Computed values

1. Rb2NaGaI4 in P2/m, monoclinic: r²SCAN (remark: doubtful) reciprocal of the direction-averaged inverse hole effective mass 1.488 m_e
2. CsTlO2 in R-3m, rhombohedral: mTASK (remark: doubtful) reciprocal of the direction-averaged inverse hole effective mass 1.215 m_e
3. RbCdIrCl6 in P312, trigonal: LDA (remark: doubtful) reciprocal of the direction-averaged inverse hole effective mass 2.289 m_e
4. Mg8SeSTe6 in Pm, monoclinic: PBEsol+D3(BJ) reciprocal of the direction-averaged inverse hole effective mass 0.527 m_e
5. InGaAl2Sb4 in Amm2: r²SCAN reciprocal of the direction-averaged inverse hole effective mass 0.131 m_e
6. Cs2Rb3LiF6 in C2: r²SCAN (remark: doubtful) reciprocal of the direction-averaged inverse hole effective mass 3.748 m_e
7. BeMgSe2 in I-42d, tetragonal: PBEsol+D3 reciprocal of the direction-averaged inverse hole effective mass 0.482 m_e
8. LiAuS in Cmcm, orthorhombic: LDA reciprocal of the direction-averaged inverse hole effective mass 0.512 m_e, Voigt–Reuss–Hill shear modulus 10.34 GPa, aggregate Young's modulus Y (VRH) 28.22 GPa, Hill-averaged Poisson ratio 0.365, polycrystalline longitudinal sound velocity 2.599 km s⁻¹
9. BaAgAuF6 in C2: PBEsol reciprocal of the direction-averaged inverse hole effective mass 1.571 m_e, Voigt–Reuss–Hill shear modulus 9.84 GPa, aggregate Young's modulus Y (VRH) 27.13 GPa, Hill-averaged Poisson ratio 0.378, polycrystalline longitudinal sound velocity 2.890 km s⁻¹
10. CdB2TiO6 in R-3, rhombohedral: r²SCAN reciprocal of the direction-averaged inverse hole effective mass 1.121 m_e
11. Rb2K2Au4Se3S in Imm2: LDA reciprocal of the direction-averaged inverse hole effective mass 0.763 m_e
12. Cd2Hg4SeS5 in Cm, monoclinic: r²SCAN reciprocal of the direction-averaged inverse hole effective mass 0.137 m_e, highest Γ-point phonon frequency of the simulation cell 283.2 cm-1, enthalpy of mixing ΔH_mix from the Cmc21 end members CdHg2S3 and CdHg2Se3 4.041 meV per atom
13. Ga4AlN5 in R3m: r²SCAN reciprocal of the direction-averaged inverse hole effective mass 0.487 m_e
14. CaMgHf2O6 in Imm2, orthorhombic: r2SCAN+D3(BJ)-ATM reciprocal of the direction-averaged inverse hole effective mass 1.068 m_e
15. MgCdPtO4 in Imma: r2SCAN+D3(BJ)-ATM reciprocal of the direction-averaged inverse hole effective mass 1.920 m_e
16. BaSI in Immm, orthorhombic: LDA reciprocal of the direction-averaged inverse hole effective mass 2.931 m_e
17. Na2YBiSe4 in P2/m: SOGGA11 reciprocal of the direction-averaged inverse hole effective mass 0.524 m_e
18. CuAuV2O6 in R3, rhombohedral: r²SCAN (remark: doubtful: it relaxed to a cell whose proportions differ from the given one's by over 8%) reciprocal of the direction-averaged inverse hole effective mass 2.357 m_e, highest Γ-point phonon frequency of the simulation cell 745.2 cm-1, enthalpy of mixing ΔH_mix from the R-3 end members CuVO3 and AuVO3 42.61 meV per atom
19. ScIn2YN4 in R3m, rhombohedral: PBEsol reciprocal of the direction-averaged inverse hole effective mass 0.409 m_e, Voigt–Reuss–Hill shear modulus 107.7 GPa, aggregate Young's modulus Y (VRH) 270.2 GPa, elastic constant C11 348.6 GPa, elastic constant C12 111.1 GPa
20. RbScSe2 in R-3m, rhombohedral: LDA (VWN) reciprocal of the direction-averaged inverse hole effective mass 0.368 m_e
21. Be4CdZn3Te8 in P3m1, trigonal: PBEsol reciprocal of the direction-averaged inverse hole effective mass 0.407 m_e, Voigt–Reuss–Hill shear modulus 27.51 GPa, aggregate Young's modulus Y (VRH) 70.25 GPa, elastic constant C11 88.48 GPa, elastic constant C12 34.39 GPa
22. LiBa2CuAs2 in P-6m2, hexagonal: PBEsol reciprocal of the direction-averaged inverse hole effective mass 0.125 m_e, Voigt–Reuss–Hill shear modulus 33.04 GPa, aggregate Young's modulus Y (VRH) 80.74 GPa, elastic constant C11 98.55 GPa, elastic constant C12 25.03 GPa
23. Ra3Sr3Te2O4 in P-1, triclinic: mBEEF (remark: doubtful) reciprocal of the direction-averaged inverse hole effective mass 0.836 m_e
24. Fr2KH3 in I4/mmm, tetragonal: PBEsol reciprocal of the direction-averaged inverse hole effective mass 0.648 m_e, Voigt–Reuss–Hill shear modulus 8.47 GPa, aggregate Young's modulus Y (VRH) 19.93 GPa, elastic constant C11 20.10 GPa, elastic constant C12 7.42 GPa